Compound	Space group	System	Functional	Remark	Substitution energy [eV]
Fe3Al	Fm-3m	Sb substituting for Al, 1 in 8	r2SCAN meta-GGA	-	1.21
CaCuF5	C2/c	Sc substituting for Ca, 1 in 4	DFT (PBEsol)	not the ground state	-3.13